Computed values

amorphous In-Ga-Zn oxide (In:Ga:Zn = 1:4:1), Ga atom (neighbours O at 1.86, 1.93, 1.94, 2.04 and 2.26 Å; H at 1.85 Å; nearest metal Zn at 2.84 Å; 1.85 Å from the defect) at an O vacancy holding one H (charge 0; as H on metal; the missing O was bonded to 2 Ga; nearest metals Ga at 1.7 Å, Ga at 2.1 Å, Ga at 2.7 Å, Zn at 2.8 Å and Zn at 3.1 Å) by r2SCAN meta-GGA (remark: not checked against measurements; a learned potential made the glass; it may ionize in a larger cell; this method's Ga and In couplings were 30 to 70% too small in two measured radicals; the isotropic part lacks core polarization; this form is never the stable one in HSE06) -> isotropic ⁶⁹Ga hyperfine coupling 305 MHz, principal ⁶⁹Ga hyperfine value (smallest in size) 287 MHz, principal ⁶⁹Ga hyperfine value (middle in size) 290 MHz, principal ⁶⁹Ga hyperfine value (largest in size) 337 MHz